Calculated properties

We ran PW91 on a freestanding sheet of cadmium(II) iodide and found that its ionization potential is 6.5 eV.
We ran DFT-r2SCAN on a freestanding sheet of Sc2Se2Te (+2.4% biaxial strain in its plane) and found that its ionization potential is 6.2 eV.
We ran DFT-r2SCAN on a freestanding sheet of WSSe (+4% uniaxial strain along a shortest lattice vector) and found that its ionization potential is 5.5 eV.
We ran DFT-PBEsol on a sheet of Mo2SeS3 (+1.6% uniaxial strain along a shortest lattice vector, other dimensions held) and found that its ionization potential is 5.8 eV.
When a freestanding sheet of Zr2SnPtSe8 is calculated with HSE06@PBE, the ionization potential is 5.8 eV.
We ran HSE06@PBE on a sheet of CaSn3O4 (+1% biaxial strain in its plane) (remark: doubtful) and found that its ionization potential is 5.7 eV.
When a freestanding sheet of HfTiN2Cl2 is calculated with DFT-PBEsol (remark: doubtful), the ionization potential is 6.9 eV.
When a freestanding sheet of Sb2SeTe2 (+1.5% uniaxial strain along a shortest lattice vector, other dimensions held) is calculated with WC (remark: doubtful), the ionization potential is 4.9 eV.
We ran HSEsol on a freestanding sheet of Sn4S5Se3 (+1% uniaxial strain in its plane, at right angles to a shortest lattice vector, other dimensions held) (remark: doubtful) and found that its ionization potential is 6.7 eV.
When a sheet of P2Se3 (-1% uniaxial strain in its plane, at right angles to a shortest lattice vector) is calculated with DFT-PBEsol, the ionization potential is 5.4 eV.
When a freestanding sheet of MoSeTe (+3% uniaxial strain along a shortest lattice vector, other dimensions held) is calculated with LAK (remark: doubtful), the ionization potential is 4.8 eV.
When a freestanding sheet of tin(IV) sulfide (+3% biaxial strain in its plane) is calculated with PW91, the ionization potential is 7.0 eV.
We ran DFT-PBE on a freestanding sheet of Sn2SSe (on the lattice of Ge2SSe) and found that its ionization potential is 4.2 eV.
When a freestanding sheet of AsSbSTe2 (+1.5% biaxial strain in its plane) is calculated with PBE+D3(BJ) (remark: doubtful), the ionization potential is 6.0 eV.
When a freestanding sheet of hafnium dioxide (-1.2% biaxial strain in its plane) is calculated with DFT-PBEsol, the ionization potential is 8.1 eV.
When a freestanding sheet of Sb2SSeI2 (+3% biaxial strain in its plane) is calculated with PBE+D3(BJ), the ionization potential is 6.1 eV.
We ran DFT-HSE06 on a sheet of Sc4S3Se3 and found that its ionization potential is 7.1 eV.
When a sheet of ZrMo2O8 (+0.5% biaxial strain in its plane) is calculated with LAK, the ionization potential is 9.2 eV.
When a sheet of NiCl2 is calculated with revPBE, the ionization potential is 6.6 eV.
When a sheet of WMoSe4 is calculated with DFT (LDA), the ionization potential is 5.5 eV.
When a freestanding sheet of antimony(III) sulfide (+1.2% uniaxial strain along a shortest lattice vector) is calculated with DFT (LDA), the ionization potential is 5.8 eV.
When a freestanding sheet of Pt4S4Te3Se is calculated with DFT-PBE (remark: doubtful), the ionization potential is 4.9 eV.
When a freestanding sheet of cobalt dichloride (+1% uniaxial strain along a shortest lattice vector) is calculated with WC, the ionization potential is 6.2 eV.
When a freestanding sheet of gallium(II) sulfide is calculated with PBE+D3, the ionization potential is 6.3 eV.